Computed values

## silanol-terminated SiO2 (α-cristobalite, (101) face) with 4.9 single ≡Si–OH sites per nm², adsorbed product of the step O-H* + SiMe3(NC4H8) → O-SiMe2(NC4H8)* + CH4, 0.61 nm⁻² coverage
r2SCAN on r2SCAN+rVV10 geometries results
remark: the product may have lower forms
ΔVL on adsorption with respect to the adsorbate-free substrate: -0.65 eV

## amorphous multicomponent oxide with In, Ga and Zn cations in a mole ratio of 2:2:1, Ga atom (bonded to 4 O at 1.82 to 1.88 Å) (the higher in coupling of 2 such), sample 8, generated by quenching, no defect introduced
HSE06 on r2SCAN geometries results
remark: such values missed their lab check; a learned potential made the glass
nuclear quadrupole coupling constant C_Q of ⁷¹Ga: 19.2 MHz

## gaseous InMe(NH2), name: amido(methyl)indium
r2SCAN-D4//ωB97X-D3(BJ) results
remark: not checked against measurements
ionization energy without geometry relaxation: 7.38 eV
IP_ad: 6.31 eV
electron affinity (vertical): 0.95 eV

## pristine W(110), N atom (bonded to 2 C, and to W of the surface) of intact adsorbed pyridine, 0.88 nm⁻² coverage
r2SCAN on r2SCAN+rVV10 geometries results
ground-state QTAIM charge of N: -1.26 e
net Bader charge of the core-ionized nitrogen atom, core-hole charge included: -1.22 e
Bader electron gain ΔN of the adsorbate in response to core ionization (overestimates the transferred charge): 0.85

## gas-phase reaction RhCp(CO)(CNMe) → RhCp(CO) + CNMe, CNMe: methyl isocyanide
a collision-limit estimate on PBE0-D3(BJ) results
remark: not checked against measurements; a ground state's spin is unsure
log10 of the upper limit to the high-pressure-limit rate constant (s⁻¹) at 200 °C: -9.0
log10 of the upper limit to the high-pressure-limit rate constant (s⁻¹) at 300 °C: -4.4
log10 of the upper limit to the high-pressure-limit rate constant (s⁻¹) at 400 °C: -1.1

## amorphous Al2O3 with 7.2 OH per nm², band of the O-H stretch of OH bonded to two Al (the 3rd highest in wavenumber of 3 such; one mode per cell), 1.1 nm² cell
r2SCAN+rVV10 results
remark: such values missed their lab check in r2SCAN+rVV10; one small patch, and a learned potential made the glass
harmonic vibrational frequency: 3562 cm^-1
0→1 transition wavenumber (Morse oscillator estimate): 3360 cm^-1
harmonic wavenumber with deuterium substituted for hydrogen: 2592 cm^-1

## amorphous multicomponent oxide with In, Ga and Zn cations in a mole ratio of 4:2:3, 12 non-hydroxyl O atoms (those within 4 Å of the defect) at interstitial H (charge +1; as a hydroxyl; nearest metals Ga at 2.4 Å, In at 2.7 Å, Ga at 2.8 Å, In at 2.8 Å and In at 2.8 Å)
r2SCAN meta-GGA results
remark: not checked against measurements; a learned potential made the glass; without the cell's charged background, about 0.2 eV higher per unit of positive charge
initial-state contribution to the mean oxygen 1s binding-energy shift from the same atoms in the absence of the defect: 0.18 eV

## O-precovered Ru(0001) (0.25 ML, hcp sites, 2×2), Sn atom (in C6H18N3Sn; bonded to 3 N, and to 2 Ru of the surface) of reacted Sn(NMe2)4 (split into C6H18N3Sn (on Ru) and C2H6N (on Ru)), 0.99 nm⁻² coverage
PBEsol ΔSCF on r2SCAN+rVV10 geometries results
remark: not checked against measurements; other products may be lower
core-level Sn 3d5/2 binding-energy shift (relative to Sn bonded to 4 N in gaseous Sn(NMe2)4, after adding the adsorbate-free surface's work function): -0.58 eV

## bixbyite In2O3 [Ia-3, #206], substitutional beryllium on the indium site (Be_{In}), indium site having 6 oxygen neighbours, mean distance 2.19 Å, excess of spin-up over spin-down worth 2 μB at charge +1 and 1 μB at charge 0
HSE06 hybrid DFT results
remark: the same atoms are lower as another defect; such values missed their lab check
effective phonon frequency ħΩ for charge state +1 in the +1/0 configuration coordinate diagram: 27 meV
relaxation energy in charge state 0, from the equilibrium geometry of charge state +1: 1.11 eV
Huang–Rhys factor S for relaxation in charge state 0 from the geometry of charge state +1: 32
effective phonon frequency ħΩ for charge state 0 in the +1/0 configuration coordinate diagram: 31 meV

## a-InGaZnO4 model prepared by cooling at 3 K/ps, O atom (bonded to 1 Ga and 2 Zn; 2.82 Å from the defect) at an O vacancy holding two H (charge 0; as two H on metals; the missing O was bonded to 1 In, 1 Ga and 1 Zn; nearest metals Zn at 2.1 Å, In at 2.1 Å, Zn at 2.7 Å, Ga at 3.0 Å and Ga at 3.1 Å)
r2SCAN meta-GGA results
remark: such values missed their lab check; a learned potential made the glass
oxygen-17 quadrupolar coupling C_Q: 4.86 MHz
EFG tensor asymmetry: 0.29

## amorphous Si4O5N2, one Ne atom, at one cell's bottleneck, in a ring of 6 Si, 1 N and 5 O atoms, centred 2.07 Å from the nearest atom of the undisturbed glass, closest contact Ne to O 2.35 Å
r2SCAN+rVV10 results
remark: not checked against measurements; a learned potential made the glass
gas permeation barrier, taken as the maximum insertion energy along the easiest path through the glass with respect to the free gas: 0.65 eV
overall diffusion barrier along the optimal minimum-energy path (MEP) through the glass, referenced to the lowest-energy site: 0.81 eV
permeation-barrier zero-point correction ΔE_ZPE: 0.03 eV

## adsorbed CH3C(C)NH2 on Rh(111)
rev-vdW-DF2 results
remark: this method missed its lab check
E_form (ref. CH4(g), NH3(g), H2(g)): 1.97 eV

## antiparallel bilayer of SnS2 on HfS2 with its upper layer shifted 5/12 of the cell's long diagonal from AbC CbA stacking, sites lettered from the bottom, anions in capitals, strained to a common lattice, AbC AcB is at 1/3
r2SCAN+rVV10 results
remark: not checked against measurements
ΔE vs. AbC AcB stacking: 9.44 meV per unit cell
vertical distance between the nearest atomic planes of adjacent layers: 3.120 Å
electrostatic potential jump from the vacuum below to the vacuum above: 17.6 mV

## the reaction COOH* → CO2* + H* on Ni-terminated δ-Ni2Si(100) (axes b < a < c)
RPBE//rev-vdW-DF2 results
activation barrier relative to the adsorbed reactant: 1.18 eV

## gaseous acac⁺, singlet, rearranged, cation of: the neutral radical of the acetylacetonato ligand
ωB97X-D3(BJ) results
minimum internuclear distance r_min(C–H): 1.097 Å
shortest C-C distance: 1.443 Å
minimum internuclear distance r_min(C–O): 1.204 Å

## hydroxylated m-ZrO2(-111), bridging OH coverage 4.5 nm⁻², reaction [C5H7O2]* + MoO2Cl2 → Cl* + [C5H7O2]MoO2Cl* at a full inhibitor layer of acetylacetone (enol) (bound by Hacac + OH* → C5H7O2* + H2O; 3.0 per nm²), 1.33 nm² supercell
ωB97M-V//r2SCAN+rVV10 results
remark: not checked against measurements; an unconfirmed saddle
energy of the transition state with respect to the separated reactants: 0.17 eV
energy barrier with respect to the adsorbed state: 1.11 eV

## pre-reactive complex of the abstraction MoF6 + SiCl3 → MoF5 + SiCl3F in the gas phase, spin-1/2 state
r2SCAN-D4//ωB97X-D3(BJ) results
remark: not checked against measurements
enthalpy minus the summed enthalpies of the isolated reactants, all at 298 K: -6.1 kJ/mol

## H interstitial near the nitrided SiO2/4H-SiC interface on the polar faces, 1.0 Å into the amorphous SiO2 from interface 2, the C face, (000-1), of 4H-SiC against nitrided SiO2, bonded to 1 O at charge +1, bonded to 1 O at charge -1, Fermi level at the VBM of 4H-SiC, against H2 molecules
HSE06 hybrid DFT results
remark: one site in one model; not checked against measurements
defect formation energy in charge state +1: -0.87 eV

## ordinary bond between two As atoms in the near-interface region of Al2O3 on (001)-oriented, As-terminated In0.5Ga0.5As, 1.2 Å into the In0.5Ga0.5As from interface 1, the upper As-terminated (001) face of In0.5Ga0.5As against Al2O3, total charge 0, reaction: among the atoms of As-As + HF, a step that breaks As-As, Al-O and F-H and forms As-As, As-H, Al-F and Al-F
r2SCAN+rVV10 + transition-state theory with a kT/h prefactor results
remark: one path at one site in one model; a more direct path may be much lower; an end point may not be fully relaxed; not checked against measurements
log10(k_rev/s⁻¹) with zero-point energy correction at 125 °C: -10.1
log10(k_rev/s⁻¹) with zero-point energy correction at 400 °C: -0.5

## a single Ru adatom on Cu(100) with a quarter monolayer of N
transition-state theory on RPBE results
remark: not checked against measurements; the added element's arrangement is assumed; the prefactor is assumed, and may be tenfold off
jump rate per path along the easiest diffusion direction at 25 °C: 0.038 s⁻¹
jump rate per path along the easiest diffusion direction at 100 °C: 34 s⁻¹
jump rate per path along the easiest diffusion direction at 250 °C: 86000 s⁻¹
jump rate per path along the easiest diffusion direction at 400 °C: 7.1e+06 s⁻¹

## hexagonal La2O3 [P-3m1], N on O's site next to a vacancy of O, charge +1, on the O site with 4 La at 2.37 to 2.45 Å and the O site with 6 La at 2.73 Å
r2SCAN meta-GGA results
QTAIM charge of a single La atom 3.8 Å away from the defect centre: 2.06 e
QTAIM charge of a single O atom 4.0 Å away from the defect centre: -1.38 e
⟨q_Bader⟩ over 2 La atoms at 4.1 Å from the defect centre: 2.06 e
⟨q_Bader⟩ over 2 O atoms at 4.3 Å from the defect centre: -1.43 e
QTAIM charge of a single O atom 5.6 Å away from the defect centre: -1.42 e
QTAIM charge of a single La atom 6.3 Å away from the defect centre: 2.09 e

## bare Si(100), with buckled dimers (p(2×2)), C atom (bonded to H and 2 C; one of 3 alike) of intact adsorbed pyridine, coverage 0.85 per nm²
r2SCAN ΔSCF on r2SCAN+rVV10 geometries results
remark: less sure, as electrons probably drifted into a level that the hole pulls down
C 1s binding energy (referenced to the vacuum level of the adsorbate-free surface, calibrated to one measured line): 290.50 eV

## hydroxylated wurtzite ZnO(0001) carrying 5.6 μ-OH per nm², after 5.5 HCl per nm² were adsorbed, 1.08 nm² surface cell
r2SCAN+rVV10 results
remark: a rebuilt layer, which a real surface needn't reach; the polar slab has an unscreened field
q_H from Bader charge analysis, averaged over added H with 1 O in the first coordination shell: 0.63 e
d(H-O), mean for added H bonded to 1 O: 0.981 Å

## amorphous multicomponent oxide with In, Ga and Zn cations in a mole ratio of 1:3:2, O atom (bonded to 1 In and 2 Ga; 2.59 Å from the defect) at interstitial H (charge -1; as a hydroxyl; nearest metals Ga at 2.4 Å, Ga at 2.5 Å, Ga at 2.5 Å, Ga at 2.7 Å and In at 3.3 Å)
r2SCAN meta-GGA results
remark: such values missed their lab check; a learned potential made the glass; it may ionize in a larger cell; metals trap two of the electrons, and in HSE06 such forms are almost never as stable as charge +1
oxygen-17 quadrupolar coupling C_Q: 5.31 MHz
EFG tensor asymmetry: 0.86

## atomic H adsorbate on the NiSi2(111) surface with Si termination
rev-vdW-DF2 results
net QTAIM charge on the adsorbate: -0.61 e
adsorbate-induced work function change, one adsorbate per 1.15 nm²: 0.01 eV
upper end of the adsorbate's harmonic vibrational spectrum: 2024 cm^-1

## amorphous multicomponent oxide with In, Ga and Zn cations in a mole ratio of 3:1:1, O atom (bonded to 3 In and 1 Zn at 1.97 to 2.30 Å), sample 3, generated by quenching, no defect introduced
r2SCAN with semicore states results
remark: such values missed their lab check; a learned potential made the glass
oxygen-17 quadrupolar coupling C_Q: 2.46 MHz

## amorphous indium-silicon oxide with a cation ratio of In:Si = 14:1
r2SCAN meta-GGA results
remark: a learned potential made the glass; not checked against measurements
⟨q_Bader⟩ of In: 1.94 e
⟨q_Bader⟩ of Si: 3.31 e
⟨q_Bader⟩ of O: -1.32 e

## pair of neutral He and Ru atoms in vacuum, for the lowest-energy unrestricted determinant found
scalar-relativistic r2SCAN results
expectation value of the S² operator with the atoms 2.2 Å apart: 6.00
expectation value of the S² operator with the atoms 2.4 Å apart: 6.00
expectation value of the S² operator with the atoms 2.6 Å apart: 6.00
expectation value of the S² operator with the atoms 2.8 Å apart: 6.00
expectation value of the S² operator with the atoms 3 Å apart: 6.00

## bare Co(0001), surface Co atom (bonded to 9 Co, and to O of the adsorbate; 0.1 Å above the adsorbate-free surface's top heavy atom; one of 2 alike) beside intact adsorbed acetylacetone (enol), coverage 1.19 per nm²
r2SCAN+rVV10 results
minimum bond distance r_min(Co–Co): 2.42 Å
largest bonded Co–Co distance: 2.54 Å
r(Co_surf–O_ads): 2.12 Å

## wurtzite GaN alloyed with Zn and Ta at 33.3% and 16.7% of the cation sites, respectively, stress-free, Ga24Zn16Ta8N48 SQS supercell, one configuration
r2SCAN+rVV10 results
remark: not checked against measurements
kt2 (electromechanical coupling): 5.9 %

## antipolar orthorhombic (Pbca) Hf0.5Zr0.5O2 with Al on 6.25% of the cation sites, compensating vacancies on 1.56% of the O sites and uncompensated vacancies on 3.12% of the O sites, stress-free, one quasi-random Hf15Zr15Al2O61 cell
DFT (PBEsol) results
remark: not checked against measurements
energy relative to the polar orthorhombic Pca2_1 phase: 1.7 meV per formula unit

## Cu_W in free-standing monolayer 2H-WS2
rev-vdW-DF2 results
remark: not checked against measurements
charge-neutral formation energy from face-centered cubic copper and body-centered cubic tungsten: 5.60 eV